Computed values

| Crystal | Space group | Theory | Bulk modulus K [GPa] |
|---|---|---|---|
| ordered Sn$_{0.75}$Ge$_{0.25}$Te | R3m | r²SCAN+rVV10 | 37 |
| Ba$_2$HfNb$_4$O$_9$ | P4/mmm | DFT (r2SCAN) | 191 |